DFT results

We ran PBEsol on alpha-TiPt (+2% (001) biaxial strain) and found that its lowest zone-center optical phonon frequency (negative if imaginary) is 67.35 1/cm. When Zn2CdO3 in Immm is calculated with r2SCAN, the lowest zone-center optical phonon frequency (negative if imaginary) is -96.65 1/cm, the ε∞ (isotropic average) is 5.198 and the mean long-wavelength refractive index is 2.280. When Ca2TaN3 in C2/c is calculated with PET-OMat-S+D3(BJ) (machine-learned potential), the lowest zone-center optical phonon frequency (negative if imaginary) is 104.1 1/cm. We ran PBEsol on hafnium digermanide in Fddd and found that its lowest zone-center optical phonon frequency (negative if imaginary) is 91.68 1/cm. When GaAlNP in P3m1 (at 1.5 GPa) is calculated with r2SCAN, the lowest zone-center optical phonon frequency (negative if imaginary) is 118.1 1/cm. When CdSnTeO6 in P312 is calculated with r2SCAN, the lowest zone-center optical phonon frequency (negative if imaginary) is 112.0 1/cm, the ε∞ (isotropic average) is 3.838, the mean long-wavelength refractive index is 1.959 and the optical anisotropy Δn (ne − no) is -0.145. When Ti3SSe5 in P3m1 is calculated with r²SCAN+rVV10, the lowest zone-center optical phonon frequency (negative if imaginary) is 24.60 1/cm. When Ni2CuAl in I4/mmm (+0.5% (001) biaxial strain) is calculated with PBEsol, the lowest zone-center optical phonon frequency (negative if imaginary) is 196.3 1/cm. When ordered MgS0.6Se0.2Te0.2 in Imm2 is calculated with HSE06, the lowest zone-center optical phonon frequency (negative if imaginary) is 49.91 1/cm. We ran PET-OMat-S (machine-learned potential) on Hf2Zr2CN3 in P4mm and found that its lowest zone-center optical phonon frequency (negative if imaginary) is 110.2 1/cm. We ran r2SCAN on Al3P2As in I-4m2 (+1% (001) biaxial strain) and found that its lowest zone-center optical phonon frequency (negative if imaginary) is 118.6 1/cm, its isotropic average of the lattice thermal conductivity tensor at 300 K is 54.08 W/m-K, its κ_lat ⊥ c at 300 K is 62.45 W/m-K and its orientation-averaged phonon thermal conductivity at 300 K for isotopically pure material is 54.08 W/m-K. When Fe2CuAl3 in P4/mmm (-1.5% uniaxial strain along [110]) is calculated with PET-OMat-S (machine-learned potential), the lowest zone-center optical phonon frequency (negative if imaginary) is 136.2 1/cm. When Mo3As in Pm-3n (same cell size and shape as Nb3As) is calculated with HSE06, the lowest zone-center optical phonon frequency (negative if imaginary) is 53.50 1/cm. We ran PBEsol on Ga2Se2Te in I41md (-1.5% (110) biaxial strain) and found that its lowest zone-center optical phonon frequency (negative if imaginary) is 38.42 1/cm. When NiPt2Au9 in C2/m is calculated with PBEsol, the lowest zone-center optical phonon frequency (negative if imaginary) is 41.06 1/cm. We ran r2SCAN on AgHg2AlTe4 in I-42m and found that its lowest zone-center optical phonon frequency (negative if imaginary) is 23.28 1/cm. We ran HSE06 on HfV3P2 in I4mm (+1.5% biaxial strain in the (110) plane) and found that its lowest zone-center optical phonon frequency (negative if imaginary) is 101.3 1/cm. When NaInHfF6 in P312 is calculated with PBEsol, the lowest zone-center optical phonon frequency (negative if imaginary) is 50.29 1/cm, the ε∞ (isotropic average) is 2.405, the mean long-wavelength refractive index is 1.551 and the optical anisotropy Δn (ne − no) is 0.017. When ordered ZnS0.5Se0.5 in I-42d (+1% (110) biaxial strain) is calculated with BLYP (remark: doubtful: the differences between the cells may be largely numerical noise or rounding), the lowest zone-center optical phonon frequency (negative if imaginary) is 77.16 1/cm. When Ag2Zn4AlSi in P-6m2 is calculated with SevenNet-l3i5 (machine-learned potential), the lowest zone-center optical phonon frequency (negative if imaginary) is -136.8 1/cm. We ran HSE06 on gamma-TiCu (-1.2% (100) biaxial strain) and found that its lowest zone-center optical phonon frequency (negative if imaginary) is 183.8 1/cm. We ran PBEsol on CaIrNiP2 in I-4m2 and found that its lowest zone-center optical phonon frequency (negative if imaginary) is 94.05 1/cm. When BaCaNi in P21/m (-1% axial strain in the [100] direction) is calculated with GAM, the lowest zone-center optical phonon frequency (negative if imaginary) is 53.03 1/cm. When CdZn3GeO6 in R3m (same cell size and shape as CdZn3SnO6) is calculated with PBEsol, the lowest zone-center optical phonon frequency (negative if imaginary) is 45.20 1/cm.